Computed values

compound & symmetry & theory & result \\
\hline
Magnéli phase Ti6O11 & P-1 & r2SCAN+U shifted to the HSE06 gap & calculated absorption onset relative to the band gap 0.11 eV; direct absorption onset at α = 10 μm⁻¹ 1.42 eV; α_dir(589 nm) 16 per μm; η_max of an ideal 0.5 μm thick solar cell (direct transitions only) 28.8 % \\
zirconium monosilicide & Pnma, orthorhombic & r²SCAN & imaginary part of the interband dielectric function at 0.5 eV 72; imaginary part of the interband dielectric function at 0.75 eV 48; imaginary part of the interband dielectric function at 1 eV 39; imaginary part of the interband dielectric function at 1.25 eV 30; imaginary part of the interband dielectric function at 1.5 eV 24; imaginary part of the interband dielectric function at 2 eV 19 \\